Computed values

aqueous cleavage of the Si-O bond of Si(OH)3-OB(OH)3⁻ (a cluster model of borosilicate glass) by HO2⁻ (keeping its O-O bond), plus 3 explicit H2O, etchant conc. 1 M, proceeding associatively by r2SCAN-D4/SMD//B3LYP-D4 (remark: this method missed its lab check; continuum solvation is poor at so high a charge) → Gibbs energy of the reactant complex relative to the separated reactants (25 °C) -8.7 kJ/mol, Gibbs energy of the first transition state relative to the separated reactants (Si-O forms, 25 °C) 31.9 kJ/mol, Gibbs energy of the intermediate relative to the separated reactants (adduct, 25 °C) 20.7 kJ/mol, Gibbs energy of the second transition state relative to the separated reactants (Si-O breaks and 2 H transfers, 25 °C) 51.9 kJ/mol, Gibbs energy of the product complex relative to the separated reactants (25 °C) 8.8 kJ/mol
Hf-N bond-breaking reaction in wet etching of an oxidized hafnium nitride surface (modeled as the cluster HfF3-NH2) by aqueous H3PO4, plus 3 explicit H2O, etchant conc. 1 M, route beginning with attachment of the incoming group to the metal by ωB97M-V/C-PCM//B3LYP-D4 (remark: this method missed its lab check; includes the metal's uptake of water; the metal may hold too few waters) → Gibbs energy of the reactant complex relative to the separated reactants (25 °C) -189.1 kJ/mol, Gibbs energy of the first transition state relative to the separated reactants (Hf-O forms, 25 °C) -164.1 kJ/mol, Gibbs energy of the intermediate relative to the separated reactants (with the bond whole and a new group other than water on the metal, 25 °C) -225.3 kJ/mol, Gibbs energy of the second transition state relative to the separated reactants (Hf-N breaks, 25 °C) -176.8 kJ/mol, Gibbs energy of the product complex relative to the separated reactants (25 °C) -237.5 kJ/mol
Ti-N bond-breaking reaction in wet etching of an oxidized titanium nitride surface (modeled as the cluster TiF3-NH2) by aqueous HF, plus 3 explicit H2O, etchant conc. 1 M, route beginning with attachment of the incoming group to the metal by r2SCAN-D4/SMD//B3LYP-D4 (remark: this method missed its lab check; includes the metal's uptake of water; the metal may hold too few waters) → Gibbs energy of the reactant complex relative to the separated reactants (25 °C) -100.8 kJ/mol, Gibbs energy of the first transition state relative to the separated reactants (Ti-F forms and H transfer, 25 °C) -70.7 kJ/mol, Gibbs energy of the intermediate relative to the separated reactants (with the bond whole and a new group other than water on the metal, 25 °C) -137.5 kJ/mol, Gibbs energy of the second transition state relative to the separated reactants (Ti-N breaks, 25 °C) -77.3 kJ/mol, Gibbs energy of the product complex relative to the separated reactants (25 °C) -146.7 kJ/mol
aqueous cleavage of the Si-C bond of Si(OH)2-CH2 in the ring Si(OH)2CH2(SiH2CH2) (a cluster model of SiC or SiCO) by water, 3 additional explicit water molecules, pure water, direct pathway without an adduct by LC-ωPBE-D3(BJ)/SMD//B3LYP-D4 (remark: this method missed its lab check) → Gibbs energy of the reactant complex relative to the separated reactants (25 °C) 15.4 kJ/mol, Gibbs energy of the transition state relative to the separated reactants (Si-O forms, Si-C breaks and 4 H transfers, 25 °C) 132.4 kJ/mol, Gibbs energy of the product complex relative to the separated reactants (25 °C) -144.9 kJ/mol
aqueous cleavage of the Sn-O bond of Sn(CH3)(OH)2-OSn(OH)2CH3 (a cluster model of a tin-oxo resist) by H2O2 (keeping its O-O bond), plus 3 explicit H2O, etchant conc. 1 M, route beginning with attachment of the incoming group to the metal by PBE0-D3(BJ)/SMD//B3LYP-D4 (remark: this method missed its lab check; includes the metal's uptake of water; the metal may hold too few waters; forms with a further bridge, which can be much lower, were left out) → Gibbs energy of the reactant complex relative to the separated reactants (25 °C) -9.9 kJ/mol, Gibbs energy of the first transition state relative to the separated reactants (Sn-O forms, 25 °C) 10.6 kJ/mol, Gibbs energy of the first intermediate relative to the separated reactants (with the bond whole and a new group other than water on the metal, 25 °C) 3.2 kJ/mol, Gibbs energy of the second transition state relative to the separated reactants (H transfer, 25 °C) 1.5 kJ/mol, Gibbs energy of the second intermediate relative to the separated reactants (with the bond whole and a new group other than water on the metal, 25 °C) -0.3 kJ/mol, Gibbs energy of the third transition state relative to the separated reactants (Sn-O breaks, 25 °C) 9.1 kJ/mol
aqueous-phase scission of the tungsten–oxygen bond in WO2(OH)-OWO2OH (a molecular model for WO3) by the F⁻ ion, etchant at 1 mol/L, no additional explicit waters, path with prior binding of the new group to the metal by r2SCAN-D4/SMD//B3LYP-D4 (remark: this method missed its lab check; includes the metal's uptake of water; the metal may hold too few waters; with so few waters the separated reactants lie too high, so the etchant seems too reactive; forms with a further bridge, which can be much lower, were left out) → Gibbs energy of the reactant complex relative to the separated reactants (25 °C) -102.5 kJ/mol, Gibbs energy of the first transition state relative to the separated reactants (W-F forms and H transfer, 25 °C) -99.3 kJ/mol, Gibbs energy of the intermediate relative to the separated reactants (with the bond whole and a new group other than water on the metal, 25 °C) -129.3 kJ/mol, Gibbs energy of the second transition state relative to the separated reactants (W-O breaks and H transfer, 25 °C) -106.4 kJ/mol, Gibbs energy of the product complex relative to the separated reactants (25 °C) -106.5 kJ/mol
the aqueous cleavage of the Si-N bond of Si(CH3)3-NHSiH3 (a cluster model of SiCN) by OH⁻ with N(CH3)4⁺, 3 further explicit waters, etchant at 1 mol/L, its parts already together, associative path by PBE0-D3(BJ)/SMD//B3LYP-D4 (remark: this method missed its lab check) → Gibbs energy of the reactant complex relative to the separated reactants (25 °C) 22.7 kJ/mol, Gibbs energy of the first transition state relative to the separated reactants (Si-O forms, 25 °C) 82.5 kJ/mol, Gibbs energy of the intermediate relative to the separated reactants (adduct, 25 °C) 79.8 kJ/mol, Gibbs energy of the second transition state relative to the separated reactants (Si-N breaks and H transfer, 25 °C) 93.1 kJ/mol, Gibbs energy of the product complex relative to the separated reactants (25 °C) -17.9 kJ/mol
aqueous Si–N hydrolysis of the Si(NH2)2(OH)-NHSiH3 cluster model of SiN_x with water as the attacking species, associative mechanism, in pure water, 2 extra water molecules treated explicitly by DLPNO-CCSD(T)/CBS//B3LYP-D4 plus ωB97M-V/SMD solvation (remark: this method missed its lab check) → Gibbs energy of the reactant complex relative to the separated reactants (25 °C) 17.5 kJ/mol, Gibbs energy of the first transition state relative to the separated reactants (Si-O forms and 2 H transfers, 25 °C) 74.3 kJ/mol, Gibbs energy of the first intermediate relative to the separated reactants (adduct, 25 °C) -1.5 kJ/mol, Gibbs energy of the second transition state relative to the separated reactants (H transfer, 25 °C) 44.7 kJ/mol, Gibbs energy of the second intermediate relative to the separated reactants (adduct, 25 °C) 45.2 kJ/mol, Gibbs energy of the third intermediate relative to the separated reactants (adduct, 25 °C) 23.7 kJ/mol
the aqueous cleavage of the Si-Si bond of Si(OH)3-Si(GeH3)3 (a cluster model of SiGe) by HF2⁻, 3 further explicit waters, etchant at 1 mol/L, associative path by ωB97M-V/C-PCM//B3LYP-D4 (remark: this method missed its lab check) → Gibbs energy of the reactant complex relative to the separated reactants (25 °C) 14.4 kJ/mol, Gibbs energy of the first transition state relative to the separated reactants (Si-F forms, 25 °C) 51.7 kJ/mol, Gibbs energy of the first intermediate relative to the separated reactants (adduct, 25 °C) 25.1 kJ/mol, Gibbs energy of the second intermediate relative to the separated reactants (with the bond broken and a new group on the center, 25 °C) 3.8 kJ/mol, Gibbs energy of the third transition state relative to the separated reactants (2 H transfers, 25 °C) 25.5 kJ/mol, Gibbs energy of the product complex relative to the separated reactants (25 °C) -79.1 kJ/mol
the aqueous cleavage of the Ge-Ge bond of Ge(OGeH3)(GeH3)2-GeH3 (a cluster model of germanium under its native oxide) by F⁻, 3 further explicit waters, etchant at 1 mol/L, direct path with no adduct by ωB97M-V/SMD//B3LYP-D4 (remark: this method missed its lab check) → Gibbs energy of the reactant complex relative to the separated reactants (25 °C) 29.2 kJ/mol, Gibbs energy of the intermediate relative to the separated reactants (with the bond broken and a new group on the center, 25 °C) 108.9 kJ/mol, Gibbs energy of the second transition state relative to the separated reactants (Ge-O forms and H transfer, 25 °C) 133.7 kJ/mol, Gibbs energy of the product complex relative to the separated reactants (25 °C) 46.2 kJ/mol
the aqueous cleavage of the Si-O bond of SiF3-OSiH3 (a cluster model of SiO2) by OH⁻, 2 further explicit waters, etchant at 1 mol/L, associative path by r2SCAN-D4/SMD//B3LYP-D4 (remark: this method missed its lab check) → Gibbs energy of the reactant complex relative to the separated reactants (25 °C) 27.0 kJ/mol, Gibbs energy of the first intermediate relative to the separated reactants (adduct, 25 °C) -85.4 kJ/mol, Gibbs energy of the second transition state relative to the separated reactants (Si-O forms, 25 °C) -55.7 kJ/mol, Gibbs energy of the second intermediate relative to the separated reactants (adduct, 25 °C) -56.4 kJ/mol, Gibbs energy of the third transition state relative to the separated reactants (Si-O breaks and 2 H transfers, 25 °C) -25.6 kJ/mol, Gibbs energy of the product complex relative to the separated reactants (25 °C) -83.2 kJ/mol
aqueous cleavage of the Ge-Ge bond of GeH2-Ge on an edge of a ten-atom cage cut from germanium and capped with H, as on a (100) face (a cluster model of germanium) by water, 3 additional explicit water molecules, pure water, direct pathway without an adduct by ωB97M-V/SMD//B3LYP-D4 (remark: this method missed its lab check) → Gibbs energy of the reactant complex relative to the separated reactants (25 °C) 16.5 kJ/mol, Gibbs energy of the first intermediate relative to the separated reactants (with the bond broken and a new group on the center, 25 °C) 153.1 kJ/mol, Gibbs energy of the second intermediate relative to the separated reactants (with the bond broken and a new group on the center, 25 °C) 145.4 kJ/mol, Gibbs energy of the third transition state relative to the separated reactants (H transfer, 25 °C) 149.4 kJ/mol, Gibbs energy of the product complex relative to the separated reactants (25 °C) 51.0 kJ/mol